Simulation summary

clean Si(001)-(2×1) under −3.0% biaxial strain, reaction Ge2H6(g) → GeH3* + GeH3* (dissociative adsorption; the two halves go to facing atoms of two dimer rows) at whichever two nearby dimer atoms give the lowest path (bare Si and bare Si), surface cell area 2.22 nm²
functional: rev-vdW-DF2//r2SCAN+rVV10
remark: not checked against measurements
energy of adsorption before reaction, with negative values for bound states: -0.67 eV
product energy referenced to the separated reactants, at the energetically preferred site found: -2.29 eV